Calculated properties

ZnNiCu (Imma) / HSE06 / calculated band gap Eg 0.00 eV
NiAlGa (Amm2) / r2SCAN+rVV10 / average volume per atom 14.8 A^3/atom
Sc2Se3 (R-3c) / PBEsol / electron effective mass 1.01 m_0
NaLiZnTe2 (P3m1) / SevenNet-l3i5 (machine-learned potential) / enthalpy of formation -0.79 eV/atom
Cd2Zn2TeS3 (Cm) / PBEsol+D3(BJ) (remark: doubtful: it includes the strain energy of another functional's geometry) / enthalpy of formation -0.59 eV/atom
GaO (F-43m) / SevenNet-l3i5 (machine-learned potential) / average volume per atom 13.8 A^3/atom
MgAc2O4 (I4/mmm) / LDA / calculated minimum direct band gap 2.491 eV
Sr2Ca4TeSe5 (C2) / SevenNet-l3i5+D3(BJ) (machine-learned potential) / lowest zone-centre optic mode frequency (negative when imaginary) 75.63 1/cm
GaAsO4 (C2221), on the lattice of GaPO4 / r²SCAN / calculated minimum direct band gap 4.130 eV
ZnTe, -2.4% uniaxial strain along [110] / HSE06 / calculated minimum direct band gap 2.160 eV; vs expt.: unstrained ZnTe (zinc blende, F-43m): band gap 2.25 eV
InGaAs2 (Cm) / PBEsol / enthalpy of formation -0.22 eV/atom
Sr2Cu2In (Immm) / PET-OMat-S (machine-learned potential) / bulk elastic modulus 35 GPa
ZnIn2GeN4 (I-42m) / PET-MAD-S 1.6+D3(BJ) (machine-learned potential) / average lattice thermal conductivity at 300 K 44.99 W/mK / phonon thermal conductivity perpendicular to the c-axis at 300 K 45.18 W/mK / phonon thermal conductivity along the c-axis at 300 K 44.59 W/mK / isotopically pure lattice thermal conductivity κ_pure at 300 K, averaged over x, y and z 46.63 W/mK
IrIn6 (P4/mmm), +3% biaxial strain in the (110) plane, other dimensions held / HSE06 / calculated band gap Eg 0.00 eV
BaAg3Pb (I4mm) / PBEsol / a-axis lattice constant 5.044 angstrom / c lattice constant 10.22 angstrom / ρ 8.531 g/cc / nearest-neighbor distance averaged over all atoms 2.922 angstrom
Sc3AlN4 (R-3m), +1% biaxial strain in the (0001) plane / PBEsol / average volume per atom 10.6 A^3/atom
K4PdPtH4 (Cmmm) / optB88-vdW / average volume per atom 20.2 A^3/atom
Cd2AlBiO6 (R3) / PBEsol / Hill shear modulus 46.58 GPa / Hill Young's modulus EH 126.0 GPa / elastic stiffness constant C11 258.4 GPa / elastic stiffness constant C12 129.2 GPa / elastic stiffness constant C13 90.44 GPa
Sn4Si3C (P3m1) / MACE-MPA-0 (machine-learned potential) (remark: without LO-TO splitting) / highest optical phonon frequency at Γ 457 1/cm
Ca2SSe (R-3m), -1.5% uniaxial strain along [0001] / PBEsol on HSE06 bands + spin-orbit coupling / isotropic average of the electron mobility at T = 300 K 72.63 cm²/Vs / longitudinal electron mobility (parallel to stress, 300 K) 72.58 cm²/Vs / electron mobility μe at 300 K averaged over directions normal to the stress axis 72.66 cm²/Vs / Tr(μh)/3 at T = 300 K 34.81 cm²/Vs / hole mobility along the stress direction at 300 K 30.37 cm²/Vs / 300 K mobility of holes averaged over directions perpendicular to the stress 37.03 cm²/Vs
NbV2Ga3 (C2/m) / HSE06 / lowest zone-centre optic mode frequency (negative when imaginary) 151.7 1/cm
AgInP2Se5S (P1) / r2SCAN+D3(BJ) (remark: without LO-TO splitting) / highest optical phonon frequency at Γ 539 1/cm
SrHOBr (P63mc) / HLE16 / calculated band gap Eg 6.58 eV
Ti2GaSn (I-4m2) / PBEsol (remark: without LO-TO splitting) / highest optical phonon frequency at Γ 299 1/cm
Sr2CaO3 (P-3m1), -0.5% biaxial strain in the (0001) plane / HSE06 / calculated minimum direct band gap 5.041 eV
Ba2FeO3 (Immm) / HSE06 / average volume per atom 17.5 A^3/atom
NaLiZnGeSe4 (Pc) / PBEsol / static εr 8.7
AgIn2SbS2 (I-4m2) / PET-MAD-S 1.6 (machine-learned potential) / elastic stiffness constant C44 13.59 GPa / VRH Poisson's ratio 0.375 / longitudinal sound velocity vl (polycrystalline) 3.561 km/s / speed of sound (shear waves, polycrystal) 1.593 km/s / θD^el 176.6 K
Zr2PS2 (C2/m) / HSE03+SOC / N(E) within ~0.4 eV of EF 0.292 states/eV per atom
InGaB2N4 (I-42m) / PBEsol / average volume per atom 9.1 A^3/atom
Ti3Mo3Ge2Si (P-62m), +1% uniaxial strain along [0001] / r²SCAN / average transverse strain -0.261 %
Bi3GaP4 (Pm) / HSE06 (remark: doubtful: it includes the strain energy of another functional's geometry) / enthalpy of formation 0.15 eV/atom